When a surface Ir atom (bonded to 9 Ir, and to C of the adsorbate; 1.1 Å below the adsorbate-free surface's top heavy atom) beside intact adsorbed acetylacetone (enol) on (2×2)-O_fcc/Ir(111) at θ_O = 0.25 (surface coverage 0.98 nm⁻²) is calculated with r2SCAN ΔSCF on r2SCAN+rVV10 geometries (remark: its lab check passed, but had no case like this; a bond of the surface opens), the Ir 4f7/2 binding energy (referenced to the Fermi level, calibrated to one measured line) is 60.43 eV, the Ir 4f7/2 core-level shift with respect to the substrate line is -0.38 eV, the Ir 4f7/2 CLS in the initial-state approximation, relative to the substrate peak is -0.50 eV and the ΔBE_final(Ir 4f7/2) vs. substrate peak is 0.12 eV.